{"formula": "SnK2S2", "sg": "P21/m", "xc": "r²SCAN+rVV10", "calculated Eg [eV]": 0.27}
{"formula": "Rh2BaGe2", "sg": "I4/mmm", "xc": "GGA-PBE", "calculated Eg [eV]": 0.00}
{"formula": "Cu6NaAs3", "sg": "P31m", "xc": "r²SCAN", "calculated Eg [eV]": 0.00}
{"formula": "CaMg2Mn6P6", "sg": "R-3", "xc": "r²SCAN+rVV10", "calculated Eg [eV]": 0.75}
{"formula": "Cu3KTe2", "sg": "P63/mmc", "xc": "HSE", "calculated Eg [eV]": 1.85}
{"formula": "Ru4WTi2Si", "sg": "P4/mmm", "xc": "r²SCAN", "calculated Eg [eV]": 0.00}
{"formula": "AuLi2As", "sg": "Cmcm", "xc": "HSE", "calculated Eg [eV]": 0.00}
{"formula": "HfCdO3", "sg": "Pnma", "xc": "HSE", "calculated Eg [eV]": 4.06}
{"formula": "AuKF4", "sg": "I4/mcm", "xc": "DD-r²SCANH with spin-orbit coupling", "calculated Eg [eV]": 7.79}
{"formula": "PtAgKF6", "sg": "F-43m", "xc": "r²SCAN", "calculated Eg [eV]": 3.10}
{"formula": "Bi4CuLa3Ca", "sg": "R3m", "xc": "GGA-PBE", "calculated Eg [eV]": 0.00}
{"formula": "NbTh2Ba2CsO9", "sg": "P-3m1", "xc": "HSE", "calculated Eg [eV]": 4.48}